Calculated properties

PBE0-D3(BJ)/SMD//B3LYP-D4 with no outer waters gives the aqueous equilibrium [GeF3(OH)2]⁻ + HF ⇌ [GeF4(OH)(H2O)]⁻ (remark: not checked against measurements, and ωB97M-V/SMD's mean absolute error on binding constants is 8.1 log units) a log K value for the reaction at 25 °C of 2.7.
PBE0-D3(BJ)/SMD//B3LYP-D4 with no outer waters gives the aqueous speciation reaction [Sb(OH)3] + C5H8O2 = [Sb(C5H7O2)(OH)2] + H2O (ligand, in any protonation state: acetylacetonate) (remark: not checked against measurements, and ωB97M-V/SMD's mean absolute error on binding constants is 8.1 log units) a log K value for the reaction at 25 °C of -1.7.
PBE0-D3(BJ)/SMD//B3LYP-D4 with no outer waters gives ligand substitution in aqueous medium ([Ti(OH)4(H2O)2] + C5H8O2 ⇄ [Ti(C5H7O2)(OH)3(H2O)] + 2 H2O) (ligand, in any protonation state: acetylacetonate) (remark: not checked against measurements, and ωB97M-V/SMD's mean absolute error on binding constants is 8.1 log units) a log K value for the reaction at 25 °C of 10.5.
PBE0-D3(BJ)/SMD//B3LYP-D4 with 12 explicit outer waters predicts that the aqueous-phase association [MoO2(C2O4)(H2O)2] + C2H2O4 ⇌ [MoO2(C2HO4)2(H2O)2] (ligand, in any protonation state: oxalate) (remark: not checked against measurements, and ωB97M-V/SMD's mean absolute error on binding constants is 1.8 log units; a species often fell apart among outer waters) has a log K value for the reaction at 25 °C of -8.2.
ωB97M-V/SMD//B3LYP-D4 with 12 explicit outer waters plus a DLPNO-CCSD(T) correction found without them gives the aqueous equilibrium [TiCl(OH)(H2O)4]²⁺ + Cl⁻ + H⁺ ⇌ [TiCl2(H2O)4]²⁺ + H2O (remark: not checked against measurements, and ωB97M-V/SMD's mean absolute error on binding constants is 1.8 log units) a log K value for the reaction at 25 °C of -9.5.
r2SCAN-D4/SMD//B3LYP-D4 with 12 explicit outer waters gives the aqueous equilibrium [Hf(C2H5NO2)(OH)4(H2O)] + C2H5NO2 ⇌ [Hf(C2H4NO2)2(OH)2(H2O)] + 2 H2O (ligand, in any protonation state: glycinate) (remark: not checked against measurements, and ωB97M-V/SMD's mean absolute error on binding constants is 1.8 log units) a log K value for the reaction at 25 °C of 1.7.
ωB97M-V/SMD//B3LYP-D4 with 12 explicit outer waters plus a DLPNO-CCSD(T) correction found without them predicts that the aqueous equilibrium [B(OH)4]⁻ + C2H2O4 ⇌ [B(C2O4)(OH)2]⁻ + 2 H2O (ligand, in any protonation state: oxalate) (remark: not checked against measurements, and ωB97M-V/SMD's mean absolute error on binding constants is 1.8 log units) has a log K value for the reaction at 25 °C of 8.7.
ωB97M-V/SMD//B3LYP-D4 with 12 explicit outer waters gives complex formation in water (C2H5NO2 + [TiO(OH)4]²⁻ → [TiO(C2H4NO2)(OH)3(H2O)]²⁻) (ligand, in any protonation state: glycinate) (remark: not checked against measurements, and ωB97M-V/SMD's mean absolute error on binding constants is 1.8 log units) a log K value for the reaction at 25 °C of 2.1 and a standard Gibbs free energy change for the reaction at 25 °C of -12.1 kJ mol⁻¹.